First-principles data

At the r2SCAN meta-GGA level, K3AgH2N2 (space group R3m) (remark: doubtful: it includes the strain energy of another functional's geometry) shows a formation energy referenced to the R3m phases of K2HN and Ag2HN of 9.603 meV atom⁻¹.